Calculated properties

formula; space group; system; functional; remark; result
a single Co adatom on Cu(100) with Pd in a quarter of its top layer; -; -; r2SCAN+rVV10; the added element's arrangement is assumed; energy change for site exchange with a surface atom -0.180 eV
one palladium atom incorporated on the iridium sublattice of IrAl at 2.3 Å below the Al/Ir-terminated (110) face; -; -; r2SCAN+rVV10 on rescaled rev-vdW-DF2 geometries; the same calculation in rev-vdW-DF2 missed its lab check on pure metals; "Pd_Ir defect formation energy with chemical potentials from solid Pd and solid Ir 0.18 eV; solute segregation energy (zero at the corresponding site 4.4 Å deep, negative where this site is more stable) -0.40 eV"
clean nickel (111) surface; -; ordered monolayer of the amine C12H27N (R-NH2 → RNH2*, R = dodecyl), 3.85 molecules per square nanometre, with 1 in the computational cell; BEEF-vdW on rev-vdW-DF2 geometries; "this kind of calculation missed its lab check; such changes were mostly too negative"; Φ_coated − Φ_uncoated -2.63 eV
wurtzite AlN; P63mc; Be on Al's site next to Sc on Al's site, charge 0, spin 1/2, about C1 symmetry, nucleus: N with 4 Al at 1.89 to 1.90 Å, 2.88 Å from the atom with the most spin; r2SCAN on HSE06 geometries; in a test radical the isotropic part was over 25% off the all-electron value; "isotropic ¹⁴N hfcc 4.76 MHz; ¹⁴N anisotropic hyperfine constant b (A∥ = a + 2b) 2.83 MHz"
3/4-ML F-covered GaN(0001) (ML = one F per top Ga) after uptake of 5.7 HF per nm²; -; reaction HF(g) → HF(surface, split or whole), periodic surface cell, 1.05 nm² in area; rev-vdW-DF2//r2SCAN+rVV10; "not checked against measurements; a rebuilt layer, which a real surface needn't reach; the polar slab has an unscreened field"; "avg. reaction energy, zero to current coverage -1.23 eV; average ΔE of reaction over the coverage range from 3.8 per nm² to the present coverage -0.90 eV"
aqueous Si(SiH3)3–Br + F⁻ reaction (Si–Br scission, cluster model of Si after halogen etching); -; with 1 more explicit water and 1 M etchant, adduct-forming associative path; r2SCAN-D4/SMD//B3LYP-D4; "this method missed its lab check; rough, as its top isn't a saddle; with so few waters the barrier may be far off"; "ΔG‡ at 25 °C (maximum rise in G from the reactants or any prior minimum) 21.7 kJ mol⁻¹; log10 of the reaction rate per bond in 1/s from the Eyring equation at 25 °C with 1 M etchant 9.0"
amorphous In-Zn-O with In:Zn = 2:1; -; "In atom (bonded to 5 O; to 6 O without the defect; 3.78 Å from the defect) at an O vacancy (charge +2; the missing O was bonded to 3 In; nearest metals In at 2.0 Å, In at 2.0 Å, In at 2.2 Å, In at 3.4 Å and In at 3.4 Å)"; HSE06 on r2SCAN geometries; "such values missed their lab check, which had only other elements; a learned potential made the glass"; C_Q (e²qQ/h) of ¹¹⁵In 295 MHz
the reaction CH2CH2I* + O* → CH2ICH* + OH* on W(110); -; -; harmonic transition-state theory on rev-vdW-DF2; "this method missed its lab check on barriers; the path's real top is probably higher; only an estimate, as no saddle converged"; "log10 of the forward rate coefficient in s⁻¹ per surface site at 200 °C, for unit coverages of the reactants 2.5; log10 of the forward rate coefficient in s⁻¹ per surface site at 300 °C, for unit coverages of the reactants 4.4; log10 of the forward rate coefficient in s⁻¹ per surface site at 400 °C, for unit coverages of the reactants 5.9"
amorphous Ga-Zn oxide (Ga:Zn = 5:1); -; "Ga atom (bonded to 6 O; 3.66 Å from the defect) at an O vacancy (charge 0; the missing O was bonded to 3 Ga; nearest metals Ga at 1.4 Å, Ga at 1.6 Å, Ga at 2.0 Å, Ga at 2.8 Å and Zn at 3.1 Å)"; r²SCAN; "such values missed their lab check; a learned potential made the glass"; "C_Q(⁷¹Ga) 21.2 MHz; asymmetry η_Q of the quadrupole coupling tensor 0.29"
monoclinic Ga2O3; -; defect pair of an In-for-Ga substitution and a Fe-for-Ga substitution, charge +1, spin 2, on the Ga site with 6 O at a mean 2.00 Å and the Ga site with 6 O at a mean 2.00 Å, about C1 symmetry, nucleus: O with 1 Fe at 1.85 Å and 2 Ga at 1.88 to 2.01 Å, 1.85 Å from the atom with the most spin; HSE06; the ground state is unsure; "isotropic ¹⁷O hyperfine constant A_iso -8.96 MHz; axial component of the ¹⁷O hyperfine tensor, (A∥ − A_iso)/2 -3.19 MHz; nuclear quadrupole coupling constant of ¹⁷O 5.49 MHz; asymmetry of the EFG tensor 0.80; spin density integrated over the atom's Voronoi cell 0.047 electrons; site-projected net spin of s character (PAW sphere) 0.004 electrons"
inward diffusion of H at the Ru(10-11) surface; -; the most weakly bound atom of an adsorbed layer of 15.1 H atoms/nm² (10 per cell), with the others left on the surface, from its most stable site up to 2.15 Å deep to that 2.15 to 4.3 Å deep; RPBE on rescaled rev-vdW-DF2 geometries; "not checked against measurements; not the effective barrier, as the route passes a lower minimum that would trap the atom"; saddle-point energy relative to the initial site, ZPE not included 0.47 eV
otherwise H-terminated Si(111); -; band of the twist of SiH2 bonded to Cl and Si (one mode per cell) at the reacting site after the step SiH2Cl2(g) → SiH2Cl* + Cl* (at two neighbouring top atoms (bare Si and bare Si)), computational cell 1.2 nm² in area; r2SCAN+rVV10; the product may have lower forms; "harmonic normal-mode frequency 696 1/cm; vibrational wavenumber in the harmonic approximation with hydrogen exchanged for deuterium 500 1/cm"
amorphous oxide with a metal composition of In:Ga:Zn = 4:2:3; -; O atom (neighbours Zn at 1.95 Å (which has 4 O), Zn at 2.04 Å (4 O), In at 2.13 Å (6 O), In at 2.32 Å (6 O)), defect-free, melt-quenched sample 5, broadened by 1 eV, energy scale aligned to the experimental peak of ZnO; r2SCAN with half a core hole; "not checked against measurements; a learned potential made the glass"; "X-ray absorption cross-section σ at O K-edge peak 1 of 3 1.09 Mb; σ_abs at O K-edge peak 2 of 3 1.00 Mb; O K-edge absorption cross section at the 3rd of 3 peaks 0.73 Mb"
gaseous BH2(OtBu); -; name: (tert-butoxy)borane; binary-encounter-Bethe (BEB) theory on G0W0 levels//ωB97X-D3(BJ); not checked against measurements; "electron-impact TICS at 12 eV 0.135 Å²; electron-impact TICS at 15 eV 1.28 Å²; electron-impact TICS at 20 eV 4.71 Å²; electron-impact TICS at 30 eV 9.96 Å²; electron-impact TICS at 50 eV 14.4 Å²; electron-impact TICS at 70 eV 15.4 Å²"
polar o-HfO2 with 12.5% of the cations replaced by Sc and 3.12% of the O sites left vacant as compensation; -; Hf28Sc4O62 SQS supercell, one configuration, matched to the polar phase's (001) plane at 0% biaxial strain, own lowest-energy orientation; PBEsol; not checked against measurements; energy relative to the polar o-phase (Pca2_1) film 0.0 meV per formula unit
am-InGaZnO4; -; "O atom (bonded to 1 In and 2 Ga; 2.56 Å from the defect) at an O vacancy holding one H (charge -1; as H on metal; the missing O was bonded to 1 In, 1 Ga and 1 Zn; nearest metals Ga at 1.7 Å, Zn at 1.7 Å, In at 2.4 Å, Ga at 2.6 Å and In at 2.9 Å)"; r²SCAN; "such values missed their lab check; a learned potential made the glass; it may ionize in a larger cell; metals trap two of the electrons, and in HSE06 such forms are almost never as stable as charge +1"; "NQCC C_Q for ¹⁷O 5.62 MHz; asymmetry η_Q of the quadrupole coupling tensor 0.41"
amorphous In-Ga-Zn oxide (In:Ga:Zn = 2:1:2); -; "In atom (bonded to 5 O; 2.97 Å from the defect) at an O vacancy holding one H (charge +1; as H on metal; the missing O was bonded to 1 In, 1 Ga and 1 Zn; nearest metals Ga at 1.9 Å, Zn at 2.2 Å, Zn at 2.7 Å, In at 3.0 Å and Ga at 3.7 Å)"; HSE06 on r2SCAN geometries; "such values missed their lab check, which had only other elements; a learned potential made the glass"; C_Q (e²qQ/h) of ¹¹⁵In 205 MHz
unsupported (-111) nanosheet comprising 6 cationic layers of m-HfO2 (P21/c); -; bare, doped with 2 N for O and 1 O vacancy per 44 Å² cell, dopants in the second cation layer; r2SCAN on r2SCAN+rVV10 geometries; "the same calculation in r2SCAN+rVV10 missed its lab check; includes a move of the O vacancy to the surface"; dopant E_seg vs. mid-film position (favorable if negative) -0.427 eV per N
EtSH adsorbed on bare anatase TiO2(001); -; coverage 0.78 per nm², intact; r2SCAN+rVV10; "not checked against measurements; the real surface's reconstruction is left out; the surface is metastable, as it has a lower form; at best metastable, as a reacted form is lower in r2SCAN+rVV10; a bond of the surface opens"; adsorbate binding energy E_b (more negative = stronger binding) -1.12 eV
gas-phase reaction ZnMe(OEt) → ZnHMe + MeCHO; -; -; transition-state theory on ωB97M(2)//PBE0-D3(BJ); not checked against measurements; "log10 of the first-order rate coefficient at the high-pressure limit, in s⁻¹, at 300 °C -0.1; log10 of the first-order rate coefficient at the high-pressure limit, in s⁻¹, at 400 °C 2.0"
Ge(111) with a single hydrogen atom chemisorbed on each first-layer germanium atom; -; etch step (*Ge)GeCl3 + HCl(g) → *GeH + GeCl4(g) (HCl breaking the last Ge-Ge back bond), simulation box with 1.25 nm² in-plane area; transition-state theory on rev-vdW-DF2//r2SCAN+rVV10; r2SCAN+rVV10 missed its lab check on barriers; "base-10 logarithm of the reaction rate in s⁻¹ per unoccupied site, starting from the gaseous reactant at 1 Torr and 25 °C -28.1; base-10 logarithm of the reaction rate in s⁻¹ per unoccupied site, starting from the gaseous reactant at 1 Torr and 250 °C -14.9; base-10 logarithm of the reaction rate in s⁻¹ per unoccupied site, starting from the gaseous reactant at 1 Torr and 600 °C -7.7; log₁₀[k(25 °C)/s⁻¹] for reaction from the adsorbed complex -22.6; log₁₀[k(250 °C)/s⁻¹] for reaction from the adsorbed complex -8.0"
amorphous In-Ga oxide (In:Ga = 3:1); -; "In atom (with a share of the trapped electrons; neighbours O at 2.16, 2.18, 2.25, 2.44 and 2.52 Å; nearest metal In at 3.24 Å; 2.05 Å from the defect) at an O vacancy (charge 0; the missing O was bonded to 4 In; nearest metals In at 1.8 Å, In at 2.0 Å, In at 2.4 Å, In at 2.6 Å and In at 3.3 Å)"; r2SCAN ΔSCF; "not checked against measurements; a learned potential made the glass; it may ionize in a larger cell"; core-electron binding energy shift ΔCEBE of In 3d from the In mean in the defect-free film -0.06 eV
first transition state in the aqueous cleavage of the Si-O bond of Si(OH)F2-OSi(OH)3 (a cluster model of SiO2) by HO2⁻ (keeping its O-O bond); -; "3 further explicit waters, etchant at 1 mol/L, associative path; at this point: Si-O forms and H transfer"; ωB97M-V/SMD//B3LYP-D4; -; "Wiberg bond order between the central Si and the leaving O 0.75; central Si atomic charge (IAO) 2.03 e; charge of the departing O atom in the intrinsic atomic orbital basis -1.03 e; WBI(Si–O, forming) 0.12"
clean gold (111) surface; -; ordered monolayer of the phosphonic acid C6H7O3P (R-PO(OH)2 → RPO3* + H2, R = phenyl), 3.92 molecules per square nanometre, with 2 in the computational cell; BEEF-vdW on rev-vdW-DF2 geometries; "not checked against measurements; without the herringbone reconstruction"; "reaction energy per molecule relative to the uncoated surface and gas-phase molecules (negative = favorable) 1.44 eV; bare-substrate work function 5.39 eV"
α-cristobalite SiO2(101) with a surface Si-CH3 density of 4.9 nm⁻²; -; etch step (*O)3Si(CH3) + HF(g) + H2O(g) → (*O)2SiF(CH3) + *OH + H2O(g) (HF breaking the Si-O back bond, with H2O as the proton's relay), simulation box with 1.63 nm² in-plane area; HSE06-D3(BJ)//r2SCAN+rVV10; r2SCAN+rVV10 missed its lab check on barriers; "barrier height ΔE‡ above the adsorbed pre-reaction complex 1.39 eV; E(TS) − E(separated reactants) 0.55 eV; reverse barrier from an intermediate 0.12 eV"
4H-polytype SiC(0001) with every topmost Si atom bearing one OH; -; ordered monolayer of the aminosilane C6H17NSi (O-H* + R-SiMe2(NMe2) → O-SiMe2R* + HNMe2, R = ethyl), 2.44 molecules per square nanometre, with 1 in the computational cell; rev-vdW-DF2; "not checked against measurements; on the hexagonally stacked one of this polytype's two terraces"; "reaction energy per molecule relative to the uncoated surface and gas-phase molecules (negative = favorable) -0.22 eV; monolayer formation energy per unit area from the uncoated surface and the gas (negative if favourable) -0.5 eV/nm²"
product adduct in the gas-phase ligand-exchange reaction of TiHI3 with SiH4 to give TiH2I2 and SiH3I; -; in the singlet electronic state; ωB97X-D3(BJ); -; "silicon–iodine distance for the bond that the reaction forms 2.46 angstrom; Mayer bond index of the Si-I bond that the reaction creates 0.99"
subsurface interstitial H under the Al-terminated γ-TiAl(110) surface; -; indices of the four-atom cell, 1.5 H atoms/nm², most stable site 2.15 to 5 Å deep; rev-vdW-DF2; this method missed its lab check on pure metals; "ΔE_abs for ½ H2(g) → H(abs) (exothermic negative) -0.13 eV; energy relative to adsorbed H 0.40 eV"
amorphous In-Ga-Zn oxide (In:Ga:Zn = 2:3:1); -; "Ga atom (with a share of the trapped electrons; neighbours O at 1.84, 1.88 and 1.89 Å; nearest metal In at 2.63 Å; 4.05 Å from the defect) at interstitial H (charge -1; as a hydroxyl; nearest metals Zn at 2.3 Å, Zn at 2.4 Å, Ga at 2.5 Å, Ga at 2.6 Å and Zn at 2.7 Å)"; r²SCAN; "not checked against measurements; a learned potential made the glass; metals trap two of the electrons, and in HSE06 such forms are almost never as stable as charge +1; without the cell's charged background, about 0.2 eV higher per unit of positive charge; with the core hole its sign may differ"; "initial-state Ga 1s binding energy relative to the average for gallium in the defect-free film 0.01 eV; initial-state Ga 1s core-level shift (CLS) from the same atom's binding energy in the pristine structure 0.51 eV"
YAG (Y3Al5O12); Ia-3d; Ni-for-Y substitution; r²SCAN; this charge state isn't settled; "distance between Ni and its nearest neighbor O in the +4 charge state 1.85 angstrom; off-center displacement of Ni (charge state +4) 0.65 angstrom; distance between Ni and its nearest neighbor O in the +2 charge state 1.90 angstrom; off-center displacement of Ni (charge state +2) 0.71 angstrom; distance between Ni and its nearest neighbor O in the +1 charge state 1.92 angstrom; off-center displacement of Ni (charge state +1) 0.70 angstrom"
rhombohedral Bi2Te3; -; Mg-for-Bi substitution; DD-RSH-CAM + a hydrogenic model with r2SCAN's band mass; "spin-orbit coupling matters here, and is left out; this method missed its lab check"; "(0/−) thermodynamic transition level above the valence band edge 0.00 eV; (0/−) thermodynamic transition level below the conduction band edge 0.70 eV"
polar o-ZrO2 with 6.25% of the cations replaced by Er and 1.56% of the O sites left vacant as compensation; -; Zr30Er2O63 SQS supercell, one configuration, matched to the polar phase's (111) plane at +2% biaxial strain, own lowest-energy orientation; r²SCAN; not checked against measurements; "minimum pseudocubic lattice parameter 5.129 angstrom; length of the middle pseudocubic axis 5.155 angstrom; largest pseudocubic lattice parameter 5.335 angstrom"